DFT (r2SCAN) predicts that an isolated Ag impurity in tantalum digermanide in P6222, hexagonal (remark: it replaces Ge) has a solution energy at the solubility limit of 0.90 eV and a ΔV of 3.6 Å³ per solute atom.
DFT (r2SCAN) gives an isolated Si impurity in H-phase AlTi2N (remark: it replaces Al) a solution energy at the solubility limit of 0.40 eV and a ΔV of -3.9 Å³ per solute atom.
DFT (r2SCAN) predicts that a dilute Ga solute in MnFeGe in P-3m1 (remark: it replaces Ge) has a solution energy at the solubility limit of 0.07 eV and a ΔV of -0.9 Å³ per solute atom.
DFT (r2SCAN) gives an isolated Al impurity in rock-salt vanadium(III) nitride (remark: it replaces V) a solution energy at the solubility limit of 0.65 eV and a ΔV of -1.1 Å³ per solute atom.
DFT (r2SCAN) gives an isolated Zr impurity in AlFe7 in I4/mmm, tetragonal (remark: it replaces Al) a solution energy at the solubility limit of 1.32 eV, a ΔV of 8.3 Å³ per solute atom and a solute magnetic moment of -0.6 μ_B.
DFT (r2SCAN) gives dilute B incorporated on the Si sublattice (BSi) in ditantalum silicide in I4/mcm, tetragonal a solution energy at the solubility limit of 0.62 eV and a ΔV of -7.0 Å³ per solute atom.
DFT (r2SCAN) gives an isolated Al impurity in Au2V3 in I4/mmm, tetragonal (remark: it replaces V) a solution energy at the solubility limit of 0.23 eV and a ΔV of 4.3 Å³ per solute atom.
DFT (r2SCAN) gives an isolated P impurity in diplatinum silicide in I4/mmm, tetragonal (remark: it replaces Si) a solution energy at the solubility limit of 0.61 eV and a ΔV of 0.1 Å³ per solute atom.
DFT (r2SCAN) predicts that an isolated Ir impurity in cubic perovskite NbSrO3 in Pm-3m, cubic (remark: it replaces O) has a solution energy at the solubility limit of 5.48 eV and a ΔV of 16.4 Å³ per solute atom.
DFT (r2SCAN) gives an isolated Sr impurity in NiCoSi4 in P4/mmm, tetragonal (remark: it replaces Si) a solution energy at the solubility limit of 5.57 eV and a ΔV of 21.4 Å³ per solute atom.
DFT (r2SCAN) predicts that an isolated Ga impurity in L10 platinum manganese (remark: it replaces Mn) has a solution energy at the solubility limit of 0.34 eV and a ΔV of 0.6 Å³ per solute atom.
DFT (r2SCAN) gives an isolated Ni impurity in molybdenum hemicarbide in Pbcn, orthorhombic (remark: it replaces Mo) a solution energy at the solubility limit of 1.07 eV and a ΔV of -3.3 Å³ per solute atom.